Relaxed structures from a DFT study of Zn on Al's site at the Al core of the 30° Shockley partial in AlAs (F-43m)

They can include metastable forms and reference structures, such as a clean host or a free molecule. Learned potentials proposed many of the starting structures, and made any amorphous part.

The defect in the dipole's cell (Al287As288Zn, net moment 1 μB), relaxed in r2SCAN:
576
Lattice="21.4726 -19.6914 0.9582 20.3661 19.6914 -0.876 0 0 16.0645" pbc="T T T"
As 12.511 9.419 -0.372
Al 14.849 10.23 -0.251
Al 28.767 10.236 -0.311
As 17.216 6.143 -0.2
As 24.185 6.131 -0.169
Al 26.498 6.946 -0.224
Al 19.541 6.953 -0.167
As 19.512 9.41 -0.184
As 26.463 9.403 -0.231
Al 21.833 10.224 -0.179
As 14.875 12.692 -0.229
Al 17.207 13.511 -0.154
Al 24.146 13.499 -0.176
As 21.945 2.856 -0.085
Al 17.286 3.688 -0.132
Al 24.257 3.674 -0.109
As 21.832 12.683 -0.146
As 17.272 15.971 -0.068
As 24.168 15.958 -0.101
Al 15.238 0.418 0.044
Al 22.069 0.4 0.039
Al 19.605 16.806 -0.044
As 12.993 -0.459 0.13
Al 19.901 -2.87 0.171
Al 26.913 -2.863 0.238
Al 13.014 -2.923 0.284
As 29.341 -6.952 0.39
As 31.697 -3.595 0.383
Al 10.742 -6.307 0.467
Al 31.67 -6.077 0.48
As 10.777 -3.895 0.473
As 8.399 -7.013 0.595
Al 6.1 -2.9 0.712
Al 34.063 -2.816 0.812
As 6.148 -0.427 0.851
Al 3.908 0.445 0.957
As 41.281 -0.422 1.061
Al 38.98 0.409 1.121
As 34.245 -0.392 1.179
As 4.235 2.888 1.206
Al 6.594 3.687 1.274
As 6.652 6.148 1.376
Al 34.551 3.768 1.469
As 34.594 6.215 1.509
Al 8.998 6.936 1.558
Al 11.345 10.266 1.614
As 11.439 2.82 1.668
As 32.265 3.029 1.673
As 13.705 6.14 1.714
Al 29.954 7.01 1.66
As 29.936 9.456 1.679
As 9.596 -0.613 1.758
Al 13.762 3.681 1.789
Al 27.72 3.684 1.836
As 20.706 6.134 1.849
As 27.662 6.145 1.777
Al 23.024 6.948 1.839
Al 16.038 6.956 1.795
As 16.021 9.415 1.77
As 22.991 9.405 1.826
Al 18.349 10.23 1.823
Al 25.306 10.218 1.785
As 25.297 12.675 1.816
As 18.457 2.862 1.899
As 25.418 2.858 1.905
Al 20.776 3.677 1.911
As 18.363 12.69 1.856
Al 20.686 13.509 1.873
Al 23.057 16.804 1.935
As 23.255 -0.421 2.049
As 30.122 -0.43 2.026
Al 25.562 0.401 2.018
As 20.738 15.97 1.957
As 16.304 -0.414 2.107
Al 11.785 0.405 2.058
Al 18.608 0.41 2.061
Zn 32.246 0.664 2.093
As 18.763 -16.818 2.201
Al 21.075 -15.986 2.166
As 21.143 -13.526 2.246
As 21.08 -3.69 2.187
Al 16.437 -2.871 2.215
Al 23.398 -2.876 2.191
Al 16.534 -12.681 2.305
Al 23.465 -12.707 2.256
As 16.534 -10.227 2.333
As 23.489 -10.247 2.285
Al 18.847 -9.417 2.287
Al 25.816 -9.432 2.33
As 18.823 -6.96 2.272
As 25.809 -6.973 2.303
Al 21.139 -6.147 2.255
As 14.138 -3.705 2.312
As 28.099 -3.695 2.283
Al 30.423 -2.833 2.323
Al 14.179 -6.165 2.353
Al 28.137 -6.151 2.373
Al 9.563 -3.014 2.399
As 30.494 -10.278 2.473
Al 11.892 -9.45 2.465
As 11.878 -7.001 2.498
As 32.837 -6.948 2.518
Al 7.238 -6.205 2.615
Al 35.181 -6.162 2.728
As 7.252 -3.754 2.67
Al 7.499 0.416 2.738
As 35.238 -3.703 2.808
Al 37.588 -2.885 2.904
As 2.841 -0.423 2.974
Al 0.549 0.42 3.03
As 37.813 -0.43 3.107
Al 35.514 0.389 3.148
As 7.818 2.826 3.268
As 35.677 2.863 3.429
Al 33.431 6.999 3.535
Al 10.187 3.593 3.61
As 10.18 6.076 3.596
As 12.511 9.417 3.646
Al 31.127 3.835 3.662
As 31.098 6.267 3.669
Al 12.51 6.941 3.7
Al 28.777 10.246 3.702
As 14.943 2.858 3.837
As 28.876 2.868 3.84
As 17.211 6.134 3.818
As 24.19 6.136 3.845
Al 26.501 6.959 3.788
As 19.514 9.409 3.833
As 26.469 9.416 3.784
Al 14.846 10.235 3.767
Al 21.836 10.226 3.838
As 14.867 12.7 3.791
Al 24.162 13.509 3.84
As 21.946 2.858 3.929
Al 17.276 3.676 3.889
Al 24.254 3.677 3.904
Al 19.538 6.949 3.851
As 21.845 12.688 3.87
Al 17.2 13.512 3.865
As 24.216 15.974 3.913
Al 22.093 0.403 4.045
Al 28.963 0.394 3.995
As 17.256 15.972 3.955
Al 19.587 16.804 3.976
As 19.794 -0.419 4.062
As 26.672 -0.426 4.068
Al 15.083 0.41 4.082
As 22.222 -16.81 4.169
Al 17.609 -15.991 4.223
Al 24.551 -15.982 4.18
As 17.606 -3.695 4.219
As 24.573 -3.698 4.222
Al 19.913 -2.874 4.186
As 12.746 -0.427 4.195
As 17.67 -13.526 4.298
As 24.625 -13.523 4.268
Al 19.984 -12.704 4.262
Al 26.958 -12.709 4.333
As 20 -10.243 4.293
Al 22.321 -9.427 4.29
As 15.352 -6.973 4.345
As 22.304 -6.967 4.272
Al 17.661 -6.151 4.282
Al 24.629 -6.156 4.297
Al 12.956 -2.882 4.305
Al 26.896 -2.874 4.255
As 13.067 -10.25 4.442
As 26.993 -10.244 4.351
Al 15.374 -9.427 4.353
As 29.34 -6.953 4.406
As 31.696 -3.605 4.394
Al 29.328 -9.427 4.458
Al 10.687 -6.148 4.491
Al 31.671 -6.09 4.496
As 10.643 -3.656 4.504
As 8.392 -6.992 4.61
Al 6.172 -2.898 4.724
Al 34.065 -2.859 4.808
As 6.435 -0.432 4.818
Al 4.093 0.414 4.943
Al 32.21 0.675 4.969
As 41.208 -0.423 5.09
As 34.366 -0.425 5.174
Al 38.912 0.415 5.154
As 4.266 2.87 5.214
Al 6.613 3.677 5.274
As 6.662 6.141 5.381
Al 34.572 3.752 5.457
As 34.588 6.201 5.525
As 32.269 3.012 5.642
Al 9.003 6.936 5.568
Al 11.346 10.266 5.63
As 11.396 2.791 5.71
As 13.694 6.121 5.734
Al 29.944 7.021 5.693
As 29.933 9.464 5.701
Al 13.74 3.656 5.816
Al 27.705 3.693 5.831
As 27.654 6.152 5.793
Al 16.03 6.946 5.811
As 16.018 9.408 5.783
As 22.991 9.403 5.842
Al 18.347 10.225 5.837
Al 25.305 10.213 5.803
As 25.292 12.669 5.837
As 18.463 2.861 5.913
As 25.406 2.859 5.92
Al 20.78 3.676 5.927
As 20.708 6.133 5.864
Al 23.026 6.945 5.854
As 18.365 12.686 5.867
Al 20.688 13.509 5.884
Al 23.063 16.809 5.936
As 30.236 -0.378 5.994
Al 18.623 0.408 6.045
As 20.744 15.97 5.961
As 16.325 -0.421 6.06
As 23.224 -0.426 6.08
Al 25.519 0.402 6.056
As 18.746 -16.815 6.221
Al 21.064 -15.984 6.185
As 21.074 -3.694 6.21
Al 16.438 -2.876 6.214
Al 23.39 -2.879 6.212
As 21.138 -13.524 6.263
Al 16.53 -12.688 6.32
Al 23.46 -12.699 6.274
As 23.49 -10.239 6.302
Al 18.843 -9.421 6.306
Al 25.819 -9.425 6.348
As 18.818 -6.963 6.294
As 25.817 -6.963 6.319
Al 21.135 -6.151 6.275
As 14.139 -3.713 6.289
As 28.117 -3.672 6.296
Al 30.447 -2.815 6.334
Al 11.657 0.392 6.277
As 16.53 -10.232 6.354
Al 11.892 -9.454 6.449
As 11.88 -7.007 6.445
Al 14.183 -6.17 6.353
Al 28.147 -6.137 6.39
As 30.496 -10.279 6.487
As 32.835 -6.948 6.538
Al 7.233 -6.218 6.643
Al 9.535 -3.011 6.636
Al 35.175 -6.149 6.749
As 7.23 -3.771 6.724
As 35.217 -3.683 6.843
Al 37.572 -2.876 6.927
As 2.868 -0.415 6.918
Al 0.568 0.42 6.996
Al 7.367 0.44 6.961
As 37.732 -0.414 7.148
As 9.54 -0.604 7.259
Al 35.424 0.444 7.259
As 7.78 2.86 7.306
As 35.653 2.896 7.462
Al 10.165 3.612 7.64
As 10.173 6.089 7.614
Al 33.424 7.002 7.553
Al 31.112 3.757 7.676
As 31.109 6.209 7.67
Al 12.507 6.945 7.716
As 12.512 9.419 7.662
Al 28.766 10.236 7.724
As 28.846 2.886 7.844
As 17.217 6.142 7.833
Al 26.496 6.947 7.811
As 19.513 9.41 7.849
As 26.463 9.404 7.803
Al 14.848 10.234 7.779
As 14.873 12.699 7.8
As 14.966 2.86 7.851
As 21.944 2.855 7.95
Al 17.287 3.687 7.902
Al 24.255 3.674 7.927
As 24.184 6.131 7.865
Al 19.542 6.952 7.866
Al 21.834 10.223 7.854
As 21.833 12.682 7.887
Al 17.207 13.513 7.876
Al 24.147 13.498 7.857
As 24.169 15.957 7.932
Al 29.012 0.438 7.957
As 17.27 15.974 7.959
Al 19.604 16.808 7.985
As 19.756 -0.417 8.088
As 26.717 -0.415 8.053
Al 15.239 0.418 8.077
Al 22.065 0.399 8.075
As 22.228 -16.811 8.176
Al 17.601 -15.988 8.246
Al 24.559 -15.984 8.184
As 17.588 -3.69 8.237
As 24.581 -3.693 8.236
Al 19.899 -2.872 8.204
As 12.994 -0.46 8.163
As 17.666 -13.525 8.316
As 24.628 -13.525 8.275
Al 19.981 -12.704 8.28
Al 26.964 -12.718 8.343
As 20.002 -10.243 8.309
Al 22.322 -9.426 8.308
As 22.309 -6.967 8.288
Al 24.633 -6.151 8.313
Al 17.649 -6.149 8.3
Al 13.014 -2.923 8.317
Al 26.904 -2.865 8.269
As 26.995 -10.251 8.365
Al 15.361 -9.425 8.37
As 15.336 -6.967 8.364
As 29.339 -6.954 8.423
As 31.688 -3.602 8.415
As 13.046 -10.233 8.458
Al 29.328 -9.43 8.472
Al 10.742 -6.308 8.5
Al 31.668 -6.086 8.513
As 10.777 -3.896 8.506
As 8.399 -7.013 8.629
Al 6.101 -2.901 8.744
Al 34.043 -2.817 8.853
As 6.149 -0.427 8.883
Al 3.91 0.445 8.987
As 41.264 -0.419 9.085
Al 38.958 0.412 9.141
As 34.198 -0.371 9.234
As 4.236 2.888 9.239
Al 6.595 3.688 9.306
As 6.653 6.148 9.409
Al 34.54 3.751 9.504
As 34.583 6.2 9.542
Al 8.999 6.937 9.591
Al 11.345 10.267 9.647
As 11.44 2.82 9.701
As 32.233 3.019 9.674
As 13.706 6.14 9.746
Al 29.955 7.004 9.696
As 29.937 9.451 9.712
As 9.596 -0.614 9.791
Al 13.763 3.681 9.822
As 27.662 6.143 9.812
Al 16.038 6.956 9.826
As 16.021 9.416 9.799
Al 25.306 10.217 9.82
As 25.297 12.675 9.849
As 18.458 2.862 9.932
As 25.42 2.857 9.94
Al 20.777 3.676 9.947
Al 27.723 3.682 9.879
As 20.707 6.133 9.882
Al 23.025 6.947 9.874
As 22.991 9.405 9.859
Al 18.349 10.231 9.854
As 18.362 12.691 9.886
Al 20.685 13.51 9.904
As 30.076 -0.431 9.982
As 20.738 15.971 9.986
Al 23.057 16.804 9.966
As 16.305 -0.414 10.141
As 23.254 -0.422 10.085
Al 11.786 0.405 10.091
Al 18.61 0.409 10.097
Al 25.561 0.401 10.06
As 18.753 -16.817 10.231
Al 21.069 -15.987 10.197
As 21.078 -3.692 10.22
Al 16.437 -2.871 10.248
Al 23.396 -2.877 10.226
As 21.14 -13.527 10.278
Al 16.525 -12.69 10.338
Al 23.463 -12.708 10.288
As 23.489 -10.247 10.318
Al 18.842 -9.421 10.32
As 18.821 -6.964 10.304
As 25.809 -6.972 10.335
Al 21.137 -6.149 10.288
As 14.138 -3.706 10.344
As 28.095 -3.692 10.315
Al 32.211 0.667 10.346
As 16.529 -10.234 10.365
Al 25.816 -9.432 10.362
Al 14.179 -6.166 10.386
Al 28.138 -6.149 10.407
Al 9.563 -3.014 10.432
Al 30.419 -2.835 10.354
As 30.495 -10.277 10.506
Al 11.893 -9.453 10.498
As 11.878 -7.004 10.531
As 32.838 -6.946 10.552
Al 7.238 -6.206 10.648
As 7.252 -3.754 10.703
Al 35.182 -6.156 10.758
As 35.238 -3.695 10.839
Al 7.499 0.416 10.77
Al 37.592 -2.884 10.935
As 2.838 -0.422 11.001
As 37.815 -0.429 11.133
Al 0.545 0.421 11.053
Al 35.514 0.376 11.225
As 7.818 2.825 11.3
As 35.663 2.858 11.469
Al 10.187 3.593 11.642
As 10.18 6.077 11.628
Al 33.432 6.995 11.574
Al 31.146 3.821 11.723
As 31.102 6.255 11.701
Al 12.51 6.942 11.732
As 12.512 9.417 11.678
Al 28.778 10.244 11.735
As 17.21 6.135 11.85
Al 26.504 6.955 11.826
As 26.471 9.413 11.818
Al 14.847 10.234 11.797
As 14.868 12.698 11.819
As 14.943 2.858 11.87
As 28.89 2.858 11.874
Al 17.276 3.677 11.921
Al 24.261 3.676 11.943
As 24.192 6.134 11.88
Al 19.537 6.95 11.883
As 19.513 9.41 11.864
Al 21.835 10.227 11.87
As 21.844 12.689 11.901
Al 17.201 13.512 11.896
Al 24.161 13.51 11.872
As 24.215 15.975 11.945
Al 28.999 0.381 12.035
As 21.951 2.858 11.964
As 17.258 15.971 11.985
Al 19.588 16.804 12.006
As 19.798 -0.418 12.097
As 26.694 -0.422 12.1
Al 15.083 0.41 12.115
Al 22.099 0.403 12.084
As 22.22 -16.81 12.198
Al 24.55 -15.982 12.211
Al 19.914 -2.874 12.22
As 12.746 -0.427 12.227
Al 17.598 -15.993 12.256
As 17.667 -13.528 12.33
As 24.626 -13.522 12.299
Al 19.981 -12.706 12.294
As 19.999 -10.244 12.325
Al 22.32 -9.426 12.322
As 22.305 -6.967 12.304
Al 17.661 -6.152 12.314
Al 24.63 -6.154 12.33
As 17.607 -3.695 12.251
As 24.575 -3.697 12.255
Al 12.956 -2.882 12.337
Al 26.899 -2.87 12.293
Al 26.959 -12.707 12.365
As 26.995 -10.242 12.383
Al 15.374 -9.428 12.386
As 15.353 -6.974 12.377
As 29.344 -6.947 12.438
As 31.706 -3.588 12.425
As 13.068 -10.253 12.475
Al 29.33 -9.423 12.49
Al 10.687 -6.149 12.523
Al 31.674 -6.077 12.527
As 10.643 -3.657 12.536
As 8.393 -6.994 12.643
Al 6.171 -2.898 12.756
As 6.433 -0.431 12.849
Al 34.087 -2.849 12.856
Al 32.289 0.666 12.942
Al 4.09 0.414 12.973
As 41.218 -0.423 13.117
Al 38.925 0.416 13.181
As 4.264 2.871 13.245
As 34.435 -0.442 13.273
Al 6.612 3.677 13.305
As 6.662 6.141 13.413
Al 34.57 3.753 13.509
As 34.594 6.203 13.562
Al 9.002 6.937 13.6
As 11.395 2.791 13.742
As 32.283 2.999 13.704
Al 29.951 7.014 13.727
As 29.935 9.459 13.732
Al 11.345 10.269 13.661
Al 13.739 3.656 13.848
As 13.693 6.121 13.766
As 27.661 6.142 13.827
Al 16.029 6.946 13.843
As 16.017 9.408 13.815
Al 25.305 10.214 13.835
As 18.463 2.862 13.945
Al 27.726 3.68 13.874
As 20.708 6.134 13.896
Al 23.026 6.946 13.886
As 22.99 9.403 13.874
Al 18.347 10.226 13.869
As 18.364 12.686 13.899
As 25.292 12.669 13.869
Al 20.687 13.509 13.916
As 30.289 -0.359 14.036
As 25.42 2.857 13.955
Al 20.781 3.677 13.959
As 20.743 15.971 13.994
Al 23.061 16.809 13.968
As 16.325 -0.42 14.092
As 23.243 -0.423 14.116
Al 18.623 0.409 14.078
Al 25.546 0.4 14.096
As 18.746 -16.813 14.25
Al 21.062 -15.983 14.215
As 21.077 -3.691 14.243
Al 16.438 -2.876 14.246
Al 23.395 -2.877 14.245
As 21.139 -13.523 14.294
Al 23.461 -12.698 14.305
As 23.491 -10.238 14.333
Al 18.845 -9.419 14.339
As 18.821 -6.961 14.326
Al 21.137 -6.148 14.307
As 14.14 -3.713 14.321
As 28.126 -3.667 14.328
Al 11.656 0.392 14.309
Al 16.532 -12.686 14.355
As 16.532 -10.23 14.387
Al 25.82 -9.423 14.38
As 25.82 -6.96 14.351
Al 14.183 -6.17 14.385
Al 28.151 -6.131 14.422
Al 30.457 -2.794 14.369
As 30.496 -10.278 14.519
Al 11.892 -9.454 14.481
As 11.881 -7.007 14.477
As 32.835 -6.944 14.569
Al 7.233 -6.217 14.675
Al 9.535 -3.01 14.668
Al 35.18 -6.16 14.782
As 7.229 -3.77 14.756
As 35.231 -3.703 14.877
As 2.869 -0.415 14.95
Al 37.579 -2.877 14.962
Al 0.57 0.421 15.028
Al 7.365 0.44 14.993
As 37.788 -0.42 15.187
As 9.539 -0.604 15.29
Al 35.49 0.43 15.319
As 7.779 2.86 15.337
As 35.671 2.893 15.501
As 10.172 6.089 15.646
Al 33.427 7.008 15.587
Al 10.164 3.611 15.672
Al 31.142 3.756 15.737
As 31.115 6.211 15.707
Al 12.506 6.945 15.748
As 14.965 2.86 15.882
As 28.871 2.878 15.889
Al 29.073 0.428 16.025
As 19.759 -0.415 16.119
As 26.756 -0.41 16.096
As 22.228 -16.81 16.206
Al 24.558 -15.984 16.215
Al 17.609 -15.985 16.281
As 17.674 -13.522 16.349
As 24.629 -13.524 16.306
Al 19.986 -12.701 16.312
As 20.006 -10.241 16.341
Al 22.325 -9.423 16.34
As 22.312 -6.964 16.32
Al 17.65 -6.147 16.332
Al 24.636 -6.148 16.344
As 17.589 -3.688 16.269
As 24.587 -3.689 16.268
Al 26.964 -12.718 16.375
As 26.995 -10.25 16.397
Al 15.364 -9.421 16.402
As 15.337 -6.964 16.396
As 13.048 -10.227 16.49
Al 29.329 -9.428 16.504
